Computed values

The reaction B(C2H5)2* → BC2H5* + H* + C2H4(g) (β-hydride elimination; the group's β H atom goes to a surface Si atom that is two bonds from its site) at the two atoms of one dimer (Si-B(C2H5)2 and Si-H) on otherwise clean Si(001)-2×1 (2.36 nm² cell) was studied in r2SCAN+rVV10 (remark: not checked against measurements; the path was followed in a higher electronic state; the saddle covers only part of the step), where its activation energy E$_a$ equals 1.59 eV, its activation energy of the reverse reaction starting from the adsorbed products equals 0.92 eV and its max(E$_j$ − E$_i$) over all states i and later states j of the reaction path, including the desorbed state equals 2.27 eV. Within rev-vdW-DF2//r2SCAN+rVV10, the reaction SiMe3(NMe2) → SiMe3* + NMe2* (SiMe3(NMe2) = (dimethylamino)trimethylsilane) on bare NiSi(010), in the setting Pnma, whose b is the shortest axis (1.13 nm² cell) (remark: r2SCAN+rVV10 missed its lab check on barriers; the slab has a lower form) is found to have an E$_a$ from the adsorbed state of 0.94 eV and a ΔE‡ relative to the separated reactants of -0.34 eV. Within r2SCAN+rVV10, the reaction C2H5O* + H* → EtOH at a full inhibitor layer of ethanol (bound by EtOH + OH* → C2H5O* + H2O; 5.9 per nm²) on OH-terminated amorphous HfO$_2$ (6.7 OH nm⁻²) (surface cell area 1.19 nm²) (remark: this method missed its lab check on layers' densities and losses; one patch of a glass that a learned potential made) is found to have a reaction barrier of 0.56 eV, a reaction energy with products adsorbed of 0.19 eV, a ΔE$_{rxn}$ (separated products) of 1.13 eV and an energy required to desorb the gaseous product of 0.94 eV. Within HSE06-D3(BJ)//r2SCAN+rVV10, the reaction SiHCl3 → SiHCl2* + Cl* on clean Ge(100)-p(2×2) with buckled dimers (surface cell area 1.28 nm²) (remark: r2SCAN+rVV10 missed its lab check on barriers; a lower path may exist) is found to have an E$_a$ from the adsorbed state of 0.49 eV and a ΔE‡ relative to the separated reactants of -0.20 eV. The reaction O-H* + (O)2Al(OiPr)* → (O)3Al* + iPrOH (later ligand exchange; following O-H* + AlMe2(OiPr) → O-AlMe(OiPr)* + CH4 and then O-H* + O-AlMe(OiPr)* → (O)2Al(OiPr)* + CH4; the grafted Al is bonded to two O, one OH and one Si of the surface) on amorphous SiO2 with 4.1 OH per nm² (1.45 nm² cell) was studied in HSE06-D3(BJ)//r2SCAN+rVV10 (remark: r2SCAN+rVV10 missed its lab check on barriers; one patch of a glass that a learned potential made), where its activation energy E$_a$ equals 0.47 eV, its activation energy of the reverse reaction starting from the adsorbed products equals 0.30 eV and its max(E$_j$ − E$_i$) over all states i and later states j of the reaction path, including the desorbed state equals 2.41 eV. The reaction N-H* + SiMe3(NHSiMe3) → N-SiMe3* + SiMe3(NH2) (SiMe3(NHSiMe3) = hexamethyldisilazane) on a-Si$_3$N$_4$ with 4.3 NH$_2$/nm² and 4.3 NH/nm² (surface cell area 1.16 nm²) was studied in rev-vdW-DF2//r2SCAN+rVV10 (remark: r2SCAN+rVV10 missed its lab check on barriers; its edge-sharing tetrahedra may be unusually reactive; one patch of a glass that a learned potential made; the slab has a lower form), where its E$_a$ from the adsorbed state equals 1.66 eV and its ΔE‡ relative to the separated reactants equals 0.92 eV. Within RPBE//r2SCAN+rVV10, the reaction Cl* + H* → HCl(g) (recombinative desorption) at neighbouring atoms of two dimers in one row (Ge-Cl and Ge-H) on H-passivated Si$_{0.5}$Ge$_{0.5}$(001)-2×1, except at the reaction site, pseudomorphic to Si with −2.0% in-plane strain (2.36 nm² supercell) (remark: r2SCAN+rVV10 missed its lab check on barriers; a state with two lone dangling bonds may have a lower, spin-polarized form; no saddle was found; one random arrangement of the alloy) is found to have an activation energy E$_a$ of 1.96 eV and a max(E$_j$ − E$_i$) over all states i and later states j of the reaction path, including the desorbed state of 2.00 eV. Within rev-vdW-DF2//r2SCAN+rVV10, the reaction phenol → C6H5O* + H* (by C-H scission, with the H going to the surface's N) on bare TiN(100) (1.16 nm² cell) (remark: r2SCAN+rVV10 missed its lab check on barriers) is found to have an E$_a$ from the adsorbed state of 1.31 eV and a ΔE‡ relative to the separated reactants of 0.38 eV.